Calculated properties

V_O with added H near the a-HfO2/a-InGa3Zn2O8 interface, depth in a-InGa3Zn2O8 = 0.7 Å, relative to interface 1 / hybrid DFT (HSE06) (remark: one site in one model; a nearby site is lower; a lower state of another sort isn't counted; a lower structure may be missing; the passivant doesn't stay bonded at the defect; its depth differs with its charge; not checked against measurements) / binding energy (positive if bound) relative to interstitial H 4.9 Å into the amorphous InGa3Zn2O8 (Fermi level at the VBM of amorphous InGa3Zn2O8): 0.11 eV / binding energy (positive if bound) relative to interstitial H 4.9 Å into the amorphous InGa3Zn2O8 (Fermi level at mid-gap of amorphous InGa3Zn2O8): 0.11 eV / binding energy (positive if bound) relative to interstitial H 4.9 Å into the amorphous InGa3Zn2O8 (Fermi level at the CBM of amorphous InGa3Zn2O8): 0.11 eV